Computed values

Crystal & Symmetry & Case & Method & Remark & Result \\
\hline
CaSiF6 & R-3 & neutral Si vacancy, 32-atom cell & PBEsol+SOC & - & total spin moment m$_s$ of the cell 3.999 μB; maximum site-projected spin moment 0.588 μB; largest single-atom μ$_{orb}$ (magnitude) 0.005 μB \\
Ti$_8$Ta$_6$Al(0001) & R-3, rhombohedral & 11.2 Å thin film & r2SCAN+SOC & - & density of states within about 0.2 eV of the Fermi energy 1.333 states/eV per atom \\
Cu$_2$HgSiS$_2$Se$_2$ & C2, monoclinic & neutral sulfur vacancy, 32 atoms per supercell, pure elements as reference & PET-MAD-S 1.6+D3(BJ) (machine-learned potential) & - & formation energy 2.33 eV \\
ordered Mg$_{0.75}$Cd$_{0.125}$Zn$_{0.125}$S & P4/mmm, tetragonal & neutral magnesium vacancy (site 2 of 3), cell size N$_{atoms}$ = 32 & r2SCAN & doubtful: the moment doesn't fit the electron count, so bands are partly filled on this k-mesh & total spin moment m$_s$ of the cell 1.687 μB; maximum site-projected spin moment 0.176 μB \\
Cs$_2$NaIrCl$_6$ & P-3m1, trigonal & substitutional selenium impurity at the chlorine site, sublattice concentration 1/18 & HSE06 & - & unit cell dimension a 7.405 Å; unit-cell edge length c 6.732 Å; avg. dopant–NN distance 2.375 Å; ΔV/V (per-atom volumes) 1.030 % \\
Sc$_6$IrAs$_2$(10-10) & P-62m, hexagonal & 19.0 Å thin film & r2SCAN+D3(BJ)-ATM+SOC & doubtful: it includes the strain energy of another functional's geometry & surface energy 1.10 J/m^2 \\
ordered RbCl$_{0.75}$Br$_{0.25}$ & I4/mmm, tetragonal & substitutional barium impurity at the rubidium site (next to 2 Br and 4 Cl), sublattice concentration 1/16 & WC & doubtful & total spin moment m$_s$ of the cell 0.250 μB; maximum site-projected spin moment 0.124 μB \\
MgRh$_2$Si(110) & Fm-3m, cubic & 8.4 Å thin film & r2SCAN & - & surface energy 1.52 J/m^2 \\
Cs2MgI4 & I4/mmm & (100) surface, 11.6 Å film & HSE06 & - & theoretical bandgap energy 3.46 eV \\
Pt$_6$AgIn & P4/mmm, tetragonal & substitutional lithium impurity at the silver site, sublattice concentration 1/4 & r2SCAN & - & substitution energy E$_{sub}$ -1.59 eV \\
Cu$_4$Al(101) & I4/m, tetragonal & 9.2 Å thin film & N12 & doubtful: it includes the strain energy of another functional's geometry & surface energy 1.76 J/m^2 \\
zinc-blende MgS & - & neutral sulfur self-interstitial, supercell size: 54 atoms, chemical potential limit: Mg-rich & HSE06 & doubtful: it includes the strain energy of another functional's geometry & formation energy 4.76 eV \\